{"formula": "TiReC₂", "sg": "#194", "xc": "DFT (r2SCAN)", "V/N [Å^3/atom]": 9.9}
{"formula": "LiMgCu4", "sg": "F-43m", "xc": "DFT (PBEsol)", "V/N [Å^3/atom]": 13.5}
{"formula": "V₈GeSi₉As₆", "sg": "#25", "xc": "DFT (r2SCAN)", "V/N [Å^3/atom]": 14.2}
{"formula": "Sc₃Ti₅N₈", "sg": "#166", "xc": "DFT (r2SCAN)", "V/N [Å^3/atom]": 10.1}
{"formula": "Ag₃AuIn₂(SO₄)₆", "sg": "#12", "xc": "r²SCANh", "V/N [Å^3/atom]": 13.5}
{"formula": "Th2TeSe", "sg": "R-3m", "xc": "r²SCAN+rVV10", "V/N [Å^3/atom]": 28.6}
{"formula": "Ba2NbN3", "sg": "C2/c", "xc": "hybrid DFT (HSE06)", "V/N [Å^3/atom]": 20.1}
{"formula": "GaMoO₃", "sg": "#148", "xc": "r²SCAN+U", "V/N [Å^3/atom]": 10.8}
{"formula": "LiPdBi", "sg": "#194", "xc": "r²SCAN+rVV10", "V/N [Å^3/atom]": 19.1}
{"formula": "BaMgSn", "sg": "#129", "xc": "DFT (PBEsol)", "V/N [Å^3/atom]": 32.0}
{"formula": "Hg₂ZnTe₃", "sg": "#9", "xc": "HSE06+D3", "V/N [Å^3/atom]": 31.3}
{"formula": "MgZr₁₆HgC₈Te₆", "sg": "#174", "xc": "DFT (r2SCAN)", "V/N [Å^3/atom]": 18.3}